Task: estimate the CHGNet 0.3.0 (machine-learned potential) result for D023 MnPd3 [I4/mmm] (+2% biaxial strain in the (100) plane, other dimensions held).
Answer: energy relative to the unstrained cell 10.32 meV/atom and mean in-plane stress, positive in tension 5.283 GPa

Q: What does DFT (PBEsol) give for ordered Mg0.25Hg0.75S [No. 160] (+2% uniaxial strain along [1-100], other dimensions held)?
A: The energy relative to the unstrained cell is 2.571 meV/atom and the uniaxial stress, positive in tension is 1.730 GPa.

Q: What does PET-OMat-S (machine-learned potential) give for Ni3AuIn2 [P6/mmm] (-2.4% biaxial strain in the (0001) plane)?
A: The energy relative to the unstrained cell is 14.93 meV/atom and the mean in-plane stress, positive in tension is -6.244 GPa.

Q: What does PET-MAD-S 1.6+D3(BJ) (machine-learned potential) give for ZrSn2S4Se2 [No. 12] (+3% biaxial strain in the (001) plane, other dimensions held)?
A: The energy relative to the unstrained cell is 18.83 meV/atom and the mean in-plane stress, positive in tension is 3.976 GPa.

Q: What does DFT (PBEsol) give for In5C3N [No. 186] (+0.75% biaxial strain in the (10-10) plane)?
A: The energy relative to the unstrained cell is 0.816 meV/atom and the mean in-plane stress, positive in tension is 1.235 GPa.

Task: estimate the DFT (PBEsol) result for ordered Ta0.625Nb0.375 [No. 123] (+0.75% biaxial strain in the (001) plane) (remark: doubtful).
Answer: energy relative to the unstrained cell 1.216 meV/atom

Task: estimate the PET-OMAD-S (machine-learned potential) result for Mo6Al7 [No. 166] (-1% uniaxial strain along [0001]).
Answer: energy relative to the unstrained cell 1.553 meV/atom and uniaxial stress, positive in tension -3.353 GPa

Task: estimate the rev-vdW-DF2 result for B2S2O9 [No. 5] (+0.5% biaxial strain in the (001) plane).
Answer: energy relative to the unstrained cell 0.122 meV/atom and mean in-plane stress, positive in tension 0.845 GPa

Q: What does r2SCAN meta-GGA give for Sr6Ca6SnSi5 [No. 174] (+0.75% biaxial strain in the (0001) plane)?
A: The energy relative to the unstrained cell is 0.784 meV/atom and the mean in-plane stress, positive in tension is 0.582 GPa.

Q: What does rVV10 give for C4H5NO4S [No. 2] (+1.5% biaxial strain in the (001) plane)?
A: The energy relative to the unstrained cell is 0.269 meV/atom and the mean in-plane stress, positive in tension is 0.301 GPa.

Task: estimate the DFT-LDA result for BN [F-43m] (-1% biaxial strain in the (111) plane).
Answer: energy relative to the unstrained cell 4.056 meV/atom and mean in-plane stress, positive in tension -11.41 GPa

Task: estimate the PET-OMAD-S (machine-learned potential) result for Zr3In2S6 [C2/m] (-1.5% biaxial strain in the (010) plane).
Answer: energy relative to the unstrained cell 3.028 meV/atom and mean in-plane stress, positive in tension -1.459 GPa

Q: What does PET-OMat-S (machine-learned potential) give for ordered Hf1.5Ti0.5Pt3 [No. 38] (-1% biaxial strain in the (001) plane)?
A: The energy relative to the unstrained cell is 3.625 meV/atom and the mean in-plane stress, positive in tension is -3.361 GPa.

Q: What does PET-OMAD-S (machine-learned potential) give for Pb4CdTe5 [No. 139] (-1% biaxial strain in the (001) plane)?
A: The energy relative to the unstrained cell is 2.411 meV/atom and the mean in-plane stress, positive in tension is -1.226 GPa.

Q: What does GFN1-xTB (tight binding) give for nevskite (BiSe) [No. 164] (+1.5% shear strain between [11-20] and [0001])?
A: The energy relative to the unstrained cell is 0.534 meV/atom and the shear stress is 0.443 GPa.

Q: What does Stillinger-Weber (force field) give for ordered CdS0.8Se0.2 [No. 160] (+1% biaxial strain in the (0001) plane)?
A: The energy relative to the unstrained cell is 2.132 meV/atom and the mean in-plane stress, positive in tension is 1.310 GPa.